When Mn2O8Tc3 (space group C2/m) is calculated with r2SCAN+U, the calculated electronic band gap is 1.52 eV.